Simulation summary

monoclinic Fe2Pd7Pt3 [C2/m] by r2SCAN => theoretical density 13.62 g cm⁻³, mean nearest-neighbour (NN) spacing 2.698 Å, a-axis length 9.543 Å, lattice constant b 5.488 Å, cell length c 6.712 Å, conventional unit-cell parameter β 90.40 deg
orthorhombic BaCd2 [Imma] by r2SCAN => theoretical density 6.295 g cm⁻³, mean nearest-neighbour (NN) spacing 3.201 Å, a-axis length 5.284 Å, lattice constant b 8.450 Å, cell length c 8.559 Å, mean distance between the cadmium site and the 4 closest atoms 3.044 Å
MnHg3Se4 [P-43m], spins alternating (110) planes by PBEsol => theoretical density 7.339 g cm⁻³, mean nearest-neighbour (NN) spacing 2.547 Å
double perovskite Br6Cs2NaY, +1.6% biaxial strain in the (001) plane by PBEsol => theoretical density 3.930 g cm⁻³, mean nearest-neighbour (NN) spacing 3.012 Å, distance from cesium to the closest atom in its first coordination shell 3.987 Å, longest Cs–neighbour distance in the first coordination sphere 4.031 Å, out-of-plane strain ε_⊥ for the (001) orientation -0.664 %; vs experiment: Br6Cs2NaY (Fm-3m): density = 3.9 g/cm³ (Ce-doped)
Al4SnSe8 [R3m] by r2SCAN => theoretical density 4.771 g cm⁻³, mean nearest-neighbour (NN) spacing 2.478 Å, a-axis length 7.472 Å, cell length c 18.54 Å, first-shell ⟨d⟩ at the Al site 2.563 Å
tetragonal CN3NbZr3 [P4/mmm] by r2SCAN => theoretical density 7.329 g cm⁻³, mean nearest-neighbour (NN) spacing 2.268 Å, a-axis length 4.583 Å, cell length c 4.536 Å, mean distance between the niobium site and the 6 closest atoms 2.284 Å
LaY4Ga5 [P4/mmm] by r2SCAN => theoretical density 5.977 g cm⁻³, mean nearest-neighbour (NN) spacing 3.101 Å, a-axis length 3.600 Å, cell length c 18.07 Å, first-shell ⟨d⟩ at the Ga site 3.214 Å
monoclinic C6HfSi4V [Cm] by r2SCAN => theoretical density 4.987 g cm⁻³, mean nearest-neighbour (NN) spacing 1.917 Å, a-axis length 5.546 Å, lattice constant b 9.611 Å, cell length c 5.527 Å, conventional unit-cell parameter β 110.7 deg